With PBEsol on HSE06 bands+SOC, we obtain for antiperovskite Mg₃NSb (at 10 GPa) a 300 K electron mobility averaged over x, y and z of 430.8 cm²/(V s) and a hole mobility μh at 300 K (averaged over directions) of 355.9 cm²/(V s).

With PBEsol on HSE06 bands+SOC, we obtain for BeZnS₂ (beryllium zinc sulfide) (R3m) (remark: doubtful) a 300 K electron mobility averaged over x, y and z of 161.0 cm²/(V s), an in-plane (basal) electron mobility at 300 K of 149.6 cm²/(V s), a mobility of electrons parallel to the c axis at T = 300 K of 183.9 cm²/(V s), an electron mobility μn (avg. in strained plane, T = 300 K) of 149.6 cm²/(V s), an electron mobility perpendicular to the strained plane at 300 K of 183.9 cm²/(V s) and a hole mobility μh at 300 K (averaged over directions) of 66.09 cm²/(V s).

With PBEsol on HSE06 bands+SOC, we obtain for AlBN₂ (Pc) (+0.5% uniaxial strain along [001]) a 300 K electron mobility averaged over x, y and z of 230.7 cm²/(V s), an electron mobility along the stress direction at 300 K of 303.1 cm²/(V s) and a mean electron mobility transverse to the applied stress at 300 K of 194.5 cm²/(V s).

Calculations on cubic BAs (F-43m) (-0.8% uniaxial strain along [110]) with PBEsol on HSE06 bands+SOC yield a 300 K electron mobility averaged over x, y and z of 1685 cm²/(V s), an electron mobility along the stress direction at 300 K of 1382 cm²/(V s), a mean electron mobility transverse to the applied stress at 300 K of 1837 cm²/(V s), a hole mobility μh at 300 K (averaged over directions) of 3606 cm²/(V s), a longitudinal hole mobility μh (along the stress, T = 300 K) of 5858 cm²/(V s) and an average hole mobility perpendicular to the stress at 300 K of 2480 cm²/(V s).

With PBEsol on HSE06 bands+SOC, we obtain for MgGeN2 (P3m1) (-1% uniaxial strain along [0001]) a 300 K electron mobility averaged over x, y and z of 619.0 cm²/(V s), an electron mobility along the stress direction at 300 K of 510.9 cm²/(V s) and a mean electron mobility transverse to the applied stress at 300 K of 673.0 cm²/(V s).

With PBEsol on HSE06 bands+SOC, we obtain for ZrAuIn (F-43m) (-0.75% biaxial strain in the (111) plane) a 300 K electron mobility averaged over x, y and z of 505.6 cm²/(V s), an electron mobility μn (avg. in strained plane, T = 300 K) of 496.2 cm²/(V s), an electron mobility perpendicular to the strained plane at 300 K of 524.5 cm²/(V s), a hole mobility μh at 300 K (averaged over directions) of 100.1 cm²/(V s), a hole mobility at 300 K averaged over directions in the strained plane of 126.2 cm²/(V s) and a component of the hole mobility tensor normal to the strained plane at 300 K of 47.69 cm²/(V s).

With PBEsol on HSE06 bands+SOC, we obtain for GaAlBP3 (P3m1) (-0.75% biaxial strain in the (0001) plane) a 300 K electron mobility averaged over x, y and z of 288.3 cm²/(V s), an electron mobility μn (avg. in strained plane, T = 300 K) of 244.1 cm²/(V s), an electron mobility perpendicular to the strained plane at 300 K of 376.6 cm²/(V s), a hole mobility μh at 300 K (averaged over directions) of 380.0 cm²/(V s), a hole mobility at 300 K averaged over directions in the strained plane of 497.7 cm²/(V s) and a component of the hole mobility tensor normal to the strained plane at 300 K of 144.6 cm²/(V s).

Calculations on Janus SnSSe (P3m1) (+2% uniaxial strain along [11-20]) with PBEsol on HSE06 bands+SOC yield a 300 K electron mobility averaged over x, y and z of 98.19 cm²/(V s), an electron mobility along the stress direction at 300 K of 143.2 cm²/(V s), a mean electron mobility transverse to the applied stress at 300 K of 75.72 cm²/(V s), a hole mobility μh at 300 K (averaged over directions) of 14.88 cm²/(V s), a longitudinal hole mobility μh (along the stress, T = 300 K) of 12.12 cm²/(V s) and an average hole mobility perpendicular to the stress at 300 K of 16.26 cm²/(V s).